DFT results

a film of CuZn on Ge (001) was studied in r²SCAN, where its energy per unit interface area equals 1.00 J m⁻².